Ta4Nb4Pt [I4/mmm, #139] by r2SCAN => Im ε_inter at ħω = 0.5 eV 116, Im ε_inter at ħω = 0.75 eV 64, Im ε_inter at ħω = 1 eV 45, Im ε_inter at ħω = 1.25 eV 42, Im ε_inter at ħω = 1.5 eV 36, Im ε_inter at ħω = 2 eV 24
Sc4ZrSb5 [Immm] by r²SCAN+rVV10 => Im ε_inter at ħω = 0.5 eV 29, Im ε_inter at ħω = 0.75 eV 14, Im ε_inter at ħω = 1 eV 12, Im ε_inter at ħω = 1.25 eV 12, Im ε_inter at ħω = 1.5 eV 12, Im ε_inter at ħω = 2 eV 15
Mg8PtCu2 [C2/m, #12] by r2SCAN => Im ε_inter at ħω = 0.5 eV 115, Im ε_inter at ħω = 0.75 eV 57, Im ε_inter at ħω = 1 eV 33, Im ε_inter at ħω = 1.25 eV 23, Im ε_inter at ħω = 1.5 eV 19, Im ε_inter at ħω = 2 eV 18
Sc3Zr5 [Cmmm, #65] by r2SCAN => Im ε_inter at ħω = 0.5 eV 84, Im ε_inter at ħω = 0.75 eV 60, Im ε_inter at ħω = 1 eV 43, Im ε_inter at ħω = 1.25 eV 31, Im ε_inter at ħω = 1.5 eV 24, Im ε_inter at ħω = 2 eV 15
SrNi2Rh3 [P6/mmm, #191] by r2SCAN => Im ε_inter at ħω = 3 eV 9.0, Im ε_inter at ħω = 5 eV 5.2
Y5In6 [Immm] by r2SCAN => Im ε_inter at ħω = 0.5 eV 49, Im ε_inter at ħω = 0.75 eV 32, Im ε_inter at ħω = 1 eV 28, Im ε_inter at ħω = 1.25 eV 23, Im ε_inter at ħω = 1.5 eV 21, Im ε_inter at ħω = 2 eV 22
ordered Sr0.5Ca1.5Au [Pmc21, #26] by r2SCAN => Im ε_inter at ħω = 0.5 eV 61, Im ε_inter at ħω = 0.75 eV 34, Im ε_inter at ħω = 1 eV 26, Im ε_inter at ħω = 1.25 eV 24, Im ε_inter at ħω = 1.5 eV 21, Im ε_inter at ħω = 2 eV 11
Mg3Ag2Ga9 [Immm, #71] by r2SCAN => Im ε_inter at ħω = 0.5 eV 88, Im ε_inter at ħω = 0.75 eV 66, Im ε_inter at ħω = 1 eV 60, Im ε_inter at ħω = 1.25 eV 60, Im ε_inter at ħω = 1.5 eV 55, Im ε_inter at ħω = 2 eV 37